Computed values

Hf–N bond cleavage in Hf(OH)3-NHHf(OH)3 (a cluster model of an oxidized hafnium nitride surface) by H3PO4 in aqueous solution (3 additional explicit water molecules, 1 M etchant, pathway in which the metal first binds the incoming group) was studied in r2SCAN-D4/SMD//B3LYP-D4 (remark: this method missed its lab check; rough, as its top isn't a saddle; the metal has fewer neighbors than in many solids, so may react far more easily than its film; the metal may hold too few waters; ωB97M-V's barriers on metals are below measured ones; forms with a further bridge, which can be much lower, were left out), where its ΔG‡(25 °C, largest rise from reactants or any earlier minimum) equals 65.5 kJ mol⁻¹ and its log10 of the reaction rate per bond in 1/s from the Eyring equation at 25 °C with 1 M etchant equals 1.3.

Within r2SCAN+rVV10, H2S on a (2×1)-O overlayer at threefold hollows on W(110), θ_O = 1/2 ML (molecular adsorption, coverage 0.88 nm⁻²) (remark: at best metastable, as a reacted form is lower in r2SCAN+rVV10) is found to have a distortion energy of the surface on adsorption of 0.22 eV, an adsorbate distortion energy of 0.01 eV, an adsorbate-surface interaction energy relative to the deformed fragments of -0.99 eV, a nonlocal correlation contribution to the adsorption energy (dispersion) of -0.24 eV, a change in zero-point energy upon adsorption of 0.09 eV and a top harmonic vibrational wavenumber of the adsorbate of 2569 cm-1.

Within RPBE on rescaled rev-vdW-DF2 geometries, the Cu_Ru defect 4.2 Å below the Ru(0001) surface (remark: the same calculation in rev-vdW-DF2 missed its lab check on pure metals) is found to have a substitution energy of Cu for Ru relative to bulk Cu and bulk Ru of 0.78 eV.

a single Co adatom on Co(0001) under 3% of biaxial tension was studied in transition-state theory on r2SCAN+rVV10 with RPBE's prefactor (remark: not checked against measurements; only a scale, as the barrier is under 3 kT), where its site-to-site jump frequency per path along the easiest direction at 25 °C equals 3.1e+11 s⁻¹, its site-to-site jump frequency per path along the easiest direction at 100 °C equals 4.8e+11 s⁻¹, its site-to-site jump frequency per path along the easiest direction at 250 °C equals 7.9e+11 s⁻¹ and its site-to-site jump frequency per path along the easiest direction at 400 °C equals 1e+12 s⁻¹.

Within scalar-relativistic MP2, a single gas-phase pair of neutral Mg and V atoms (ΔE = E_pair − ΣE_atom, lowest electronic state identified) (remark: not checked against measurements) is found to have an interaction energy at a separation of 2.2 Å of 0.511 eV, an interaction energy at a separation of 2.4 Å of -0.015 eV and an interaction energy at a separation of 2.6 Å of -0.242 eV.

Within CCSD(T)//ωB97X-D3(BJ), the gas-phase dissociative ionization e⁻ + SnO(OH)2 → SnO(OH)⁺ (rearranged) + OH + 2 e⁻ (remark: not checked against measurements) is found to have a reaction threshold energy from thermochemistry at 0 K of 11.92 eV.

Within a mean-field microkinetic model on rev-vdW-DF2 (worse than guessing on published processes), thermal ALD of Mo3Si on Si-terminated Mo3Si(110) from Mo((CH3)3CN)2(N(CH3)2)2, then SiH2I2 (doses: 10 Pa for 2 s then 100 Pa for 10 s, with 5 s purges) (remark: this model missed its lab check; growth from the precursor alone may be false; the model has no sink for the precursor's carbon, so any that stays limits growth; some by-products' volatility is assumed; saturation is unsure, as dense layers rebuild the surface; no growth of Mo3Si, with solid Si3N4 favoured; that may be false, as this functional puts deposition too far uphill; not yet steady) is found to have a net Mo loading per cycle at T = 200 °C of 0.013 atoms/nm² and a net Si loading per cycle at T = 200 °C of 0.025 atoms/nm².

Within RPBE//rev-vdW-DF2, C2H5 overlayer on IrAl(110) with both Al and Ir exposed (1.02 nm² surface supercell) (remark: not checked against measurements) is found to have a mean formation energy per adsorbate at 1.0 per nm², against CH4(g) and H2(g) of 1.71 eV, a mean formation energy per adsorbate at 2.0 per nm², against CH4(g) and H2(g) of 1.72 eV, a mean formation energy per adsorbate at 2.9 per nm², against CH4(g) and H2(g) of 1.72 eV, a mean formation energy per adsorbate at 3.9 per nm², against CH4(g) and H2(g) of 1.74 eV, a mean formation energy per adsorbate at 4.9 per nm², against CH4(g) and H2(g) of 1.83 eV and a mean formation energy per adsorbate at 5.9 per nm², against CH4(g) and H2(g) of 1.92 eV.

Within r²SCAN, an O atom (bonded to 4 Zn; 2.87 Å from the defect) at an O vacancy (charge +2; the missing O was bonded to 2 In and 1 Zn; nearest metals Zn at 2.4 Å, Zn at 2.8 Å, In at 2.9 Å, Ga at 3.9 Å and Zn at 4.0 Å) in amorphous InGaZnO4 of low density (4.75 g/cm³) (remark: not checked against measurements; a learned potential made the glass; includes a lasting rearrangement of the glass; without the cell's charged background, about 0.2 eV higher per unit of positive charge; with the core hole its sign may differ) is found to have an initial-state ΔBE(O 1s) vs. the O mean in the defect-free film of 0.55 eV and an initial-state O 1s core-level shift (CLS) from the same atom's binding energy in the pristine structure of 0.65 eV.

Within r2SCAN with half a core hole, a hydroxyl's O at interstitial H (charge +1) in amorphous InZnO_x (In/Zn = 1/3) (remark: such values missed their lab check; a learned potential made the glass; some sites include a lasting rearrangement of the glass) is found to have an O K-edge absorption centroid shift relative to the same atom without the defect, averaged over 15 sites of 1.32 eV, a ΔE_centroid (O K-edge XAS, same atom with defect minus without, min over 15 sites) of 0.96 eV, a maximum signed shift among 15 sites of the O K-edge NEXAFS centroid from that of the same atom in the defect-free cell of 1.74 eV, an O K-edge NEXAFS centroid shift scatter (1σ, N = 15 sites) of 0.26 eV, an average shift in the center of gravity of the O K-edge absorption relative to the same atom without the defect (3 sites with 1 In and 2 Zn nearest neighbors) of 1.12 eV and a shift of the centroid of the O K-edge absorption (relative to the same atom without the defect, mean over the 9 sites where it's bonded to 3 Zn) of 1.39 eV.

An O atom (neighbours Ga at 1.87 Å (which has 4 O), Zn at 1.98 Å (4 O), Zn at 2.03 Å (4 O), Zn at 2.15 Å (4 O); 2.49 Å from the defect) at interstitial H (charge 0; as H on metal; nearest metals Zn at 1.7 Å, Zn at 1.9 Å, Zn at 2.9 Å, Zn at 3.0 Å and Ga at 3.1 Å) in amorphous Ga-Zn oxide (Ga:Zn = 1:2) was studied in r²SCAN (remark: a learned potential made the glass; this form is never the stable one in HSE06), where its contact hyperfine parameter for O-17 equals -39.2 MHz, its ¹⁷O HFC tensor principal value of least magnitude equals -21.1 MHz, its intermediate-magnitude ¹⁷O A-tensor principal component equals -21.6 MHz and its ¹⁷O hyperfine tensor eigenvalue of greatest magnitude equals -74.9 MHz.

Within r²SCAN, an O atom (bonded to 1 In and 2 Ga; 3.32 Å from the defect) (the higher in coupling of 2 such) at an O vacancy (charge +2; the missing O was bonded to 2 In and 1 Ga; nearest metals In at 2.1 Å, In at 2.7 Å, Ga at 3.0 Å, Ga at 3.1 Å and Ga at 3.2 Å) in amorphous InGaO_x (In/Ga = 1/1) (remark: such values missed their lab check; a learned potential made the glass; includes a lasting rearrangement of the glass) is found to have a ¹⁷O quadrupolar coupling constant C_Q of 5.53 MHz and a quadrupolar asymmetry of 0.57.

Substitutional Hf on the Mo site at the 1/2⟨111⟩ screw dislocation in cubic Mo [Im-3m, cubic] (1/2⟨111⟩ dislocation, line along ⟨111⟩, one defect every 8.1 Å along the dislocation) was studied in GGA-PBEsol (remark: the same calculation in r2SCAN missed its lab check in other metals), where its dislocation binding energy Eb (Eb > 0 means attraction) equals 0.06 eV.

Within DD-r2SCAN, a C_Si-V_Si pair in diamond cubic Si (at the lowest point of the migration energy curve) (remark: a rival form or path lies close; the same calculation in r2SCAN missed its lab check) is found to have a defect relaxation volume for q = 0 of -28.5 Å^3.

Within ωB97M-V//ωB97X-D3(BJ), gaseous CoH2F (name: fluorodihydridocobalt) (remark: a structure keeps a stray imaginary mode) is found to have a Co(3d) character of the attached electron's orbital at the anion's equilibrium geometry of 94 %, a F(2p) character of the attached electron's orbital at the anion's equilibrium geometry of 5 % and a root-mean-square (RMS) radius of the orbital occupied by the extra electron in the geometry-optimized anion of 0.8 angstrom.

Within r2SCAN+rVV10, anatase TiO2 with 2 P for Ti and 2 N for O in 8 formula units (lowest arrangement found, stress-free, space group P21, the ideal anatase cell's axes a ≤ b) (remark: not checked against measurements; includes local shifts around the defects) is found to have an average polar displacement of Ti along a of 0.018 angstrom, a mean polar displacement Δ_Ti along b of 0.018 angstrom, an average Ti polar off-centering along c of 0.000 angstrom and an ionic polarisation (point-charge model, formal valences) of 22.6 μC/cm².

Within rev-vdW-DF2, chd adsorbed on Ru/Si-terminated CsCl-type RuSi(110) (chd: 1,3-cyclohexadiene) is found to have a change in zero-point energy upon adsorption of 0.04 eV, a Bader charge on the adsorbate (net) of -0.20 e, a ΔΦ_ads at an area of 0.97 nm² per adsorbate of -0.95 eV and a top harmonic vibrational frequency of the adsorbed species of 3063 cm-1.

Within r2SCAN+rVV10, a surface Ti atom (bonded to 5 N, and to N of the adsorbate; 0.1 Å below the adsorbate-free surface's top heavy atom) beside intact adsorbed 1,2,4-triazole on clean (100) surface of TiN (adsorbed at an areal density of 0.86/nm²) is found to have a shortest Ti-N bond distance of 2.08 angstrom, a distance from Ti to its farthest bonded N neighbor of 2.15 angstrom and a distance from surface Ti to the bonded N atom of the adsorbate of 2.24 angstrom.

Within r2SCAN+rVV10, the reaction O-H* + HfCp2Me2 → O-Hf(C5H5)Me2* + CpH (HfCp2Me2 = bis(cyclopentadienyl)dimethylhafnium) on amorphous WO3 with 4.1 × 10¹⁴ OH/cm² (model of W native oxide) (1.46 nm² surface unit cell) (remark: not checked against measurements; one patch of a glass that a learned potential made) is found to have an overall reaction energy, separated reactants to separated products of -0.76 eV.

Within ωB97M-V//ωB97X-D3(BJ), gaseous ReO (name: rhenium monoxide) (remark: a ground state's spin is unsure; lacks the spin-orbit correction) is found to have a vertical IE of 8.53 eV.

the gas-phase dissociative ionization e⁻ + Al(iPr)2 → Al(iPr)⁺ + iPr + 2 e⁻ was studied in ωB97M-V//ωB97X-D3(BJ) (remark: not checked against measurements), where its reaction threshold energy from thermochemistry at 0 K equals 8.48 eV.

Within r2SCAN+rVV10, a Cl atom (bonded to As; one of 3 alike) of gaseous arsenic trichloride (AsCl3) (isolated molecule) is found to have a r(Cl-As) of 2.18 angstrom.

Within PBEsol on rescaled r2SCAN geometries, a freestanding [100]-oriented nanowire, 1.66 nm in diameter, of cubic Ni1 Si2 [Fm-3m, cubic] (wire stoichiometry Ni30Si60, 90 atoms in the 1D unit cell) (remark: not checked against measurements) is found to have an E − E_bulk per atom at 0 K of 0.301 eV atom⁻¹ and a surface excess energy based on nominal area at 0 K of 1.54 J m-2.

Si(OEt)4 adsorbed on fluorinated monoclinic HfO2(-111), with 18.3 F per nm² (coverage 0.76 per nm², intact) was studied in r2SCAN+rVV10 (remark: the surface is metastable, as it has a lower form; a bond of the surface opens), where its Bader charge on the adsorbate (net, positive for electron loss) equals 0.21 e and its vacuum-level change caused by the adsorbate equals -1.79 eV.